{"compound": "Rh2Te2IBr", "space_group": "Cm", "method": "r²SCAN+rVV10", "electron effective mass [m_e]": 0.41}
{"compound": "C₁₈H₁₅Br₂NO₂", "space_group": "Pc, monoclinic", "method": "r²SCAN+rVV10", "electron effective mass [m_e]": 9.00}
{"compound": "CsCuHgSe₂", "space_group": "Cmme, orthorhombic", "method": "r²SCAN+rVV10", "electron effective mass [m_e]": 0.33}
{"compound": "Pb4SeCl6", "space_group": "Cm", "method": "r²SCAN+rVV10", "electron effective mass [m_e]": 0.47}
{"compound": "CaMg₁₄TiO₁₆", "space_group": "P4/mmm, tetragonal", "method": "r²SCAN+U", "electron effective mass [m_e]": 0.37}
{"compound": "Cs₂PtNpO₆", "space_group": "I4/mmm, tetragonal", "method": "DFT-r2SCAN", "electron effective mass [m_e]": 2.00}
{"compound": "MnO2", "space_group": "P63mc", "method": "r²SCAN+U+rVV10", "electron effective mass [m_e]": 0.95}
{"compound": "CsCoCrF₆", "space_group": "C2/m, monoclinic", "method": "r²SCAN+U", "electron effective mass [m_e]": 2.40}
{"compound": "Cs₄CuAuP₂", "space_group": "C2/m, monoclinic", "method": "r²SCAN+rVV10", "electron effective mass [m_e]": 0.39}
{"compound": "Sr₃AlO₄F", "space_group": "I4/mcm, tetragonal", "method": "DFT-r2SCAN", "electron effective mass [m_e]": 0.43}
{"compound": "alpha-GeSe", "method": "r²SCAN+rVV10", "electron effective mass [m_e]": 0.26}
{"compound": "Cs₂SrPbF₆", "space_group": "Fm3̄m, cubic", "method": "DFT-r2SCAN", "electron effective mass [m_e]": 1.00}
{"compound": "SnRuSbO6", "space_group": "P42nm", "method": "DFT-r2SCAN", "electron effective mass [m_e]": 0.35}
{"compound": "Cs₃BaSr₂Br₉", "space_group": "P3̄m1, trigonal", "method": "r²SCAN+rVV10", "electron effective mass [m_e]": 0.41}
{"compound": "Li₄SrCaSi₂O₈", "space_group": "Pbcm, orthorhombic", "method": "DFT-r2SCAN", "electron effective mass [m_e]": 0.62}
{"compound": "Sc₂Se₃", "space_group": "R3̄m, rhombohedral", "method": "r²SCAN+rVV10", "electron effective mass [m_e]": 0.71}